We ran r2SCAN meta-GGA on GaCu3La2 (space group #69) and found that its a is 7.968 angstrom, its lattice constant b is 8.632 angstrom and its cell length c is 15.09 angstrom. We ran r2SCAN meta-GGA on Se incorporated on the S sublattice in ordered YTe0.5S0.5 (space group #194) (sublattice concentration 1/8) and found that its a is 4.069 angstrom, its cell length c is 14.01 angstrom, its average distance from the dopant site to its 6 nearest neighbors is 2.839 angstrom and its ΔV/V (per-atom volumes) is 0.793 %. When C substituting for Ge (site 3 of 3) in SnGe6Si (space group I-4) (1 in 24) is calculated with r2SCAN meta-GGA, the a is 5.702 angstrom, the cell length c is 11.25 angstrom, the average distance from the dopant site to its 4 nearest neighbors is 2.084 angstrom and the ΔV/V (per-atom volumes) is -3.858 %. When NbLaPO (space group #129) is calculated with r2SCAN meta-GGA, the a is 4.047 angstrom, the cell length c is 9.263 angstrom, the theoretical density is 6.102 g cm⁻³, the average nearest-neighbor distance is 2.469 angstrom and the shortest interatomic distance is 2.369 angstrom. When Au incorporated on the Rh sublattice in RhZrP (space group #62) (sublattice concentration 1/8) is calculated with r2SCAN meta-GGA, the a is 6.542 angstrom, the lattice constant b is 3.812 angstrom, the cell length c is 7.449 angstrom, the average distance from the dopant site to its 12 nearest neighbors is 2.833 angstrom and the ΔV/V (per-atom volumes) is 1.299 %. When Co2Mo2W (space group #107) is calculated with GGA-PBEsol, the a is 3.095 angstrom, the cell length c is 13.95 angstrom, the theoretical density is 12.27 g cm⁻³, the average nearest-neighbor distance is 2.560 angstrom and the shortest interatomic distance is 2.525 angstrom. When S incorporated on the As sublattice in ordered AlP0.5As0.5 (space group #187) (sublattice concentration 1/9) is calculated with r2SCAN meta-GGA, the a is 3.655 angstrom, the cell length c is 5.848 angstrom, the average distance from the dopant site to its 6 nearest neighbors is 2.610 angstrom and the ΔV/V (per-atom volumes) is -0.533 %. When ordered Zr0.5Ti0.5I2 (space group #8) is calculated with r2SCAN+D3(BJ), the a is 15.03 angstrom, the lattice constant b is 3.744 angstrom, the cell length c is 6.761 angstrom, the theoretical density is 5.758 g cm⁻³, the average nearest-neighbor distance is 2.856 angstrom and the angle between the a and c axes of the conventional cell is 101.4 degrees. When Se incorporated on the Sn sublattice in 4H-SnS2 (doped with 12.5% selenium) is calculated with HSE06+D3, the a is 3.633 angstrom, the average distance from the dopant site to its 6 nearest neighbors is 2.522 angstrom and the ΔV/V (per-atom volumes) is -0.898 %. When B substituting for Si (site 6 of 6) in Si2CGe (space group Pmm2) (1 in 24) is calculated with r2SCAN meta-GGA, the a is 3.447 angstrom, the lattice constant b is 3.435 angstrom, the cell length c is 14.97 angstrom, the average distance from the dopant site to its 4 nearest neighbors is 2.039 angstrom and the ΔV/V (per-atom volumes) is -2.052 %. When ZnBaOS (space group #29) is calculated with r2SCAN meta-GGA, the a is 6.295 angstrom, the lattice constant b is 8.906 angstrom and the cell length c is 6.024 angstrom. We ran r2SCAN meta-GGA on Sb substituting for Te (site 3 of 4) in BeZn7Te8 (space group Amm2) (12.5% Sb) and found that its a is 8.409 angstrom, its lattice constant b is 8.574 angstrom, its cell length c is 12.26 angstrom, its average distance from the dopant site to its 4 nearest neighbors is 2.566 angstrom and its ΔV/V (per-atom volumes) is -0.540 %.